First-principles data

Task: estimate the MS0 result for BaSr2Al3Sn3H3 (R3) (remark: doubtful: it includes the strain energy of another functional's geometry).
Answer: energy of formation -0.6 eV per atom

Q: What does r2SCAN give for ordered GeSe1.5S0.5 (Fmm2, orthorhombic)?
A: The energy of formation is 0.0 eV per atom.

Q: What does PBEsol give for Cu3In2 (C2/m, monoclinic)?
A: The energy of formation is 0.1 eV per atom.

Q: What does r2SCAN give for ordered Mg0.4Hg0.6S0.8Te0.2 (R3m, rhombohedral)?
A: The energy of formation is -0.7 eV per atom.

Task: estimate the HSE06 result for C2Si2VW3 (P3m1, trigonal) (remark: doubtful: it includes the strain energy of another functional's geometry).
Answer: energy of formation -0.1 eV per atom

Q: What does rVV10 give for MgO4Sn3 (Pmm2, orthorhombic)?
A: The energy of formation is -1.7 eV per atom.

Q: What does SCAN give for ordered Cd0.25Zn0.75Se0.5S0.25Te0.25 (Cm, monoclinic) (remark: doubtful: it includes the strain energy of another functional's geometry)?
A: The energy of formation is -0.7 eV per atom.

Task: estimate the PBEsol result for Gd3K2RbS6 (C2/m, monoclinic).
Answer: energy of formation -1.9 eV per atom

Q: What does PBEsol give for Hf2InN (R-3m, rhombohedral)?
A: The energy of formation is -1.1 eV per atom.

Q: What does mBEEF give for LaAgPt2Tl2 (Cccm)?
A: The energy of formation is -0.3 eV per atom.

Task: estimate the HSE06 result for Zn3Se2O (Cmc21) (remark: doubtful: it includes the strain energy of another functional's geometry).
Answer: energy of formation -1.0 eV per atom

Task: estimate the MS1 result for CaSnZn (F-43m, cubic).
Answer: energy of formation -0.5 eV per atom